Computed values

Compound & Symmetry & Theory & Result \\
\hline
PdPtZnIn & F4̄3m & r²SCAN & interband ε2 (0.5 eV) 42; interband ε2 (0.75 eV) 12; interband ε2 (1 eV) 4.7; interband ε2 (1.25 eV) 2.6; interband ε2 (1.5 eV) 2.4; interband ε2 (2 eV) 4.3 \\
UTiI₆ & C2/m & r2SCAN+U+rVV10 & hole mass (at 4° from [101]) 4.2 m_e; hole mass (along b) 5.2 m_e; hole mass (at 2° from [10−1]) 7.0 m_e \\